Simulation summary

formula, space group, case, functional, remark, result
α-aluminum(III) oxide, -, "S diffusing interstitially, path: the lowest for long-range travel, charge -2", GGA-PBEsol, not checked against measurements, migration barrier 2.05 eV
polar orthorhombic (Pca21) ZrO2 with Gd on 12.5% of the cation sites and compensating vacancies on 3.12% of the O sites, -, "(001) film at 0% biaxial strain, one quasi-random Zr28Gd4O62 cell, single domain, axis 1 the long one and 3 along the polarization as counted from fluorite", GGA-PBEsol, not checked against measurements; a more distorted form of the stress-free polar phase is lower, piezoelectric constant e33 -1.02 C/m²; piezoelectric constant e31 -0.14 C/m²; piezoelectric constant e32 -1.05 C/m²; piezoelectric constant e15 0.03 C/m²; piezoelectric constant e24 0.87 C/m²
fcc iridium, -, "F diffusing interstitially, path: the lowest for long-range travel", r²SCAN, the same calculation in PBEsol missed its lab check, migration volume (positive if pressure raises the barrier) 0.2 Å³; slope of the migration barrier with tensile biaxial strain in the (111) plane (minimum over orientations) -22 meV/%; slope of the migration barrier with tensile biaxial strain in the (111) plane (maximum over orientations) 10 meV/%; slope of the migration barrier with tensile strain under uniaxial stress along [100] (minimum over orientations) -22 meV/%; slope of the migration barrier with tensile strain under uniaxial stress along [100] (maximum over orientations) 39 meV/%
a-SiO₂, -, "one H2O molecule, at one cell's bottleneck, centred 2.11 Å from the nearest atom of the undisturbed glass, closest contact H to O 1.79 Å", PBE0-D3(BJ) on r²SCAN+rVV10 geometries, the same calculation in r2SCAN+rVV10 missed its lab check on average over such films; a learned potential made the glass, "barrier to permeation (highest point of the easiest path through the glass, relative to the free gas) 0.23 eV; barrier to diffusion (highest point of the easiest path through the glass, relative to the lowest site) 0.60 eV"
*Zn(C₂H₅)F → *Zn(C₂H₅) + *F over Ru(0001), -, -, rev-vdW-DF2, this method missed its lab check, activation barrier from the adsorbed reactant 0.10 eV; energy of the transition state relative to the gas-phase reactant -1.37 eV
Co(CH3CH(CH3)NCHCNCH(CH3)CH3)(iPr-dad) adsorbed on Co/Si-terminated CoSi(100), -, "iPr-dad: 1,4-diisopropyl-1,4-diazabutadiene", rev-vdW-DF2, -, net Bader charge on the adsorbate -1.91 e; work function change on adsorption (one adsorbate per 1.56 nm²) -1.34 eV; highest harmonic wavenumber of the adsorbate 3049 cm-1
bare W(110), -, "bis(ethylcyclopentadienyl)ruthenium adsorbed on a full inhibitor layer of aniline (bound by aniline → C6H6N* + ½ H2; 2.0 per nm²), less one molecule per cell,, 1.48 nm² cell", r²SCAN+rVV10, -, shortest distance from the molecule's C to the surface's W 2.20 Å; shortest distance from the molecule's Ru to the surface's W 2.42 Å; height of the precursor's Ru above the undisturbed layer's top heavy atom -0.4 Å; net Bader charge of the adsorbed molecule -2.14 e
amorphous InGaZnO₄, -, "O atom (neighbours Ga at 1.81 Å (which has 4 O), In at 2.06 Å (4 O), In at 2.15 Å (6 O); 3.75 Å from the defect) at interstitial H (charge -1; as H on metal; nearest metals In at 1.9 Å, In at 2.2 Å, Ga at 2.6 Å, Ga at 2.6 Å and Zn at 2.8 Å)", r²SCAN ΔSCF, "not checked against measurements; a learned potential made the glass; usually not the lowest form at this charge; without the cell's charged background, about 0.2 eV higher per unit of positive charge", core-level O 1s binding-energy shift (relative to its element's mean in the defect-free film) -0.27 eV
reaction HCl* + O* → OH* + Cl* on Mo(321), -, -, optB88-vdW//rev-vdW-DF2, not checked against measurements, reaction energy (each species adsorbed separately) -2.03 eV
beta-Si3N4, P63/m, Ir on Si's site, HSE, "spin-orbit coupling matters here, and is left out; less sure for a partly filled d or f shell; the host's gap may be too narrow", transition level above valence band (+1/0) 1.62 eV; transition level below conduction band (+1/0) 4.15 eV; transition level above valence band (0/-1) 2.75 eV; transition level below conduction band (0/-1) 3.02 eV; transition level above valence band (-1/-3) 3.96 eV; transition level below conduction band (-1/-3) 1.81 eV
aqueous Si–O cleavage reaction between NH₂OH (reacting at its O site) and Si(OSiH₃)F₂-OSiH₃ (a molecular model of SiO₂), -, "3 further explicit waters, etchant at 1 mol/L, associative path", LC-ωPBE-D3(BJ)/SMD//B3LYP-D4, this method missed its lab check, "Gibbs energy of the third intermediate relative to the separated reactants (adduct, 25 °C) 40.9 kJ/mol; Gibbs energy of the fourth intermediate relative to the separated reactants (adduct, 25 °C) 38.6 kJ/mol; Gibbs energy of the fourth transition state relative to the separated reactants (Si-O breaks, 25 °C) 45.1 kJ/mol; Gibbs energy of the product complex relative to the separated reactants (25 °C) 15.0 kJ/mol"
H-terminated Si(001)-(2×1) except at the reaction site, -, "reaction SiCl2(g) → SiCl2* (addition to dangling bonds; the Si atom bridges the two sites) at the two atoms of one dimer (bare Ge and bare Ge), 2.36 nm² cell", HSE06-D3(BJ)//r²SCAN+rVV10 with a ωB97M-V cluster correction, not checked against measurements; one of the step's bonds has already formed, adsorption energy before reaction (negative if bound) -1.22 eV
reaction Al(CH3CH(CH2)CH3)2(iPr-amd)* → Al(CH3CH(CH2)CH3)2* + iPr-amd* on Al-terminated θ-CuAl2(001), -, "iPr-amd: N,N'-diisopropylacetamidinate", optB88-vdW//rev-vdW-DF2, this method puts whole depositions too far uphill, reaction energy (each species adsorbed separately) -0.30 eV
metallic silver, No. 225, "freestanding (111) thin film (t = 4.03 nm), 17 atomic layers", PBEsol on rescaled r²SCAN geometries, -, density of states at the Fermi level 0.271 states/(eV atom)
H interstitial at the Σ3 (112)[11̄0] symmetric tilt grain boundary in CsCl-type RuAl, -, "most stable site, one solute atom per 0.87 nm²", r²SCAN, the host has moments that may be an artifact, shortest H-Ru distance from the solute 1.80 Å; shortest H-Al distance from the solute 2.03 Å; Bader charge of the H solute -0.45 e; Voronoi volume of the H solute 7.8 Å³
gaseous GaI2, -, name: gallium diiodide, binary-encounter-Bethe (BEB) theory on Hartree-Fock orbitals with an ωB97M-V threshold, not checked against measurements, total electron-impact ionization cross section at 70 eV 13.2 Å²; total electron-impact ionization cross section at 100 eV 12.1 Å²; total electron-impact ionization cross section at 200 eV 8.95 Å²; total electron-impact ionization cross section at 500 eV 5.10 Å²; total electron-impact ionization cross section at 1000 eV 3.10 Å²
"a Si dangling bond (backed by one Ge, one O and one Si) near the interface of SiO2 on Si0.5Ge0.5(001) strained to Si", -, "0.7 Å into the Si0.5Ge0.5 from interface 2, total charge 0, reaction: Si• + H2O → Si-OH + H", HISS, "one path at one site in one model; the released atom ends up bonded, not free; not checked against measurements", energy of the initial state relative to the neutral dangling bond alone and H2O in the gas 1.00 eV; energy of the transition state relative to the neutral dangling bond alone and H2O in the gas 1.10 eV; energy of the final state relative to the neutral dangling bond alone and H2O in the gas 0.11 eV
"first transition state in the aqueous cleavage of the In-O bond of In(OH)2(H2O)-OGa(OH)2(H2O) (a cluster model of an oxide of In, Ga, Zn or Sn, such as IGZO or ITO) by oxalic acid", -, "3 further explicit waters, etchant at 1 mol/L, a path on which the metal first binds the new group; at this point: In-O forms", B3LYP-D4/C-PCM, -, In-O distance (bond to the leaving group) 2.104 Å; magnitude of the imaginary frequency 114 cm-1; In-O distance (forming bond) 2.985 Å; angle between the forming bond and the bond to the leaving group 125 degrees
reaction [Zn(H₂O)₆]²⁺ + HS⁻ ⇌ [Zn(HS)(H₂O)₄]⁺ + 2 H₂O in aqueous solution, -, "ligand, in any protonation state: sulfide", DLPNO-CCSD(T)/CBS//B3LYP-D4 plus ωB97M-V/SMD solvation with no outer waters, the same calculation in ωB97M-V/SMD missed its lab check; the method's mean absolute error on like measurements is 9.5 log units, log10 of the binding constant at 25 °C 15.2
titanium(III) nitride, No. 225, Ag-for-N substitution, optB86b-vdW on r²SCAN geometries, not checked against measurements, solution energy (against bulk Ag and N2) 8.58 eV
InP, F-43m, "B on In's site at the intrinsic stacking fault on (111), charge 0, relative to its site in the bulk", PBEsol on rescaled r²SCAN geometries (VASP), not checked against measurements, "site energy (0.4 Å from the fault's middle towards the cation face, in hexagonal stacking) 0.026 eV; site energy (3.0 Å from the fault's middle towards the anion face, in hexagonal stacking) 0.059 eV; site energy (3.9 Å from the fault's middle towards the cation face, in cubic stacking) -0.020 eV"
"initially bare Pt(111), after adsorbing 15.0 H per nm²", -, "reaction 1/2 H2(g) → H(surface), 0.80 nm² cell", rev-vdW-DF2//r²SCAN+rVV10, "r2SCAN+rVV10 missed its lab check; a rebuilt layer, which a real surface needn't reach; r2SCAN+rVV10's magnetism here may be an artefact", mean reaction energy (from zero up to this coverage) -0.39 eV; mean reaction energy (from 11.2 per nm² up to this coverage) -0.34 eV
Ni(iPr-amd)2 adsorbed on Al/Ni-terminated NiAl(110) precovered with 8.5 H per nm², -, "1.64 nm² cell, iPr-amd: N,N'-diisopropylacetamidinate", rev-vdW-DF2, -, shortest bond from adsorbate N to surface Al 2.15 Å; longest C-C bond length within the adsorbate 1.54 Å; longest Ni-N bond length within the adsorbate 2.03 Å; longest C-N bond length within the adsorbate 1.52 Å
one Br atom on free-standing monolayer h-BN with a single N vacancy, -, "the relaxed defect's two sides differ, and one is called the upper, at the transition state for passing through", HSE06-D3(BJ) on r²SCAN+rVV10 geometries, -, net spin moment 2 μB; computed gap between the filled and empty levels at Γ (in a periodic sheet of 71 atoms) 2.46 eV